Simulation summary

compound; symmetry; case; method; electronic density of states near the Fermi level (within about 0.2 eV) [states/eV per atom]
HfSn2; P6422; -; vdW-DF-cx; 0.396
Co₄WTa₅; P4/mmm; -; HISS; 0.635
Ti₅CuNi₂; Imm2; constrained to the Ni₂CuAl₅ lattice; rMS-RPBEl; 1.229
Nb₇Ta₂; C2/m; 2 GPa; HSE12s; 1.181
CuHfGe; P6₃/mmc; -; LDA; 0.322
Co3CuAl4; P4/mmm; -; LDA (VWN); 0.391
PbPt₅P; P4/mmm; (110) plane strained biaxially by +1.2%; HSEsol+SOC; 0.294
MoVSe₃Te; Cm; -; r2SCAN+D3(BJ); 0.444